With r²SCAN, we obtain for C on O's site next to interstitial H in alpha-quartz SiO2 (P3221) (charge -1, C1 symmetry, atom: the defect's C, with 1 H and 2 Si as neighbours) a single-atom (Einstein) wavenumber (stiffest axis, with all other atoms held) of 1089 cm-1, a single-atom (Einstein) wavenumber (middle axis, with all other atoms held) of 1031 cm-1 and a single-atom (Einstein) wavenumber (softest axis, with all other atoms held) of 374 cm-1. Calculations on wurtzite AlN with B on 16.7% of the cation sites (stress-free, one quasi-random Al40B8N48 cell, single domain) with r2SCAN+rVV10 yield a clamped-ion piezoelectric constant e33 of -0.47 C/m², an internal-strain part of the piezoelectric constant e33 of 1.66 C/m² and a clamped-ion elastic constant C33 of 517 GPa. Calculations on a polar o-phase (Pca21) HfO2 (011) film with 8 layers of metal ions and vacuum on both sides (polar axis c, with 3 × (O replaced by 2 F) on each face per 37 Å² cell) with r2SCAN+rVV10 (remark: not checked against measurements; includes the effect of the field from its faces' net charge) yield an excess energy per surface area (mean of both faces, relative to the crystal and free HF and H2O at 0 K) of -0.622 J/m² and an energy relative to the bulk monoclinic (P21/c) phase and free HF and H2O at 0 K of -135.5 meV per cation. With r2SCAN+rVV10, we obtain for the etch step (*Ge)(*GeH)2GeH + MeOH(g) → (*Ge)(*GeH)2Ge(OCH3) + H2(g) (MeOH replacing H) on Ge(110):H (1 H per top Ge) (1.36 nm² cell) a change in the cell's outward dipole (at the transition state, from the surface before the step) of 0.20 e Å, a Hirshfeld charge of the reacting Ge atom (at the transition state) of 0.16 e, a Hirshfeld charge of the reacting O atom (at the transition state) of -0.16 e and a change in the cell's outward dipole (after the step, with any gaseous product gone, from the surface before the step) of 0.09 e Å.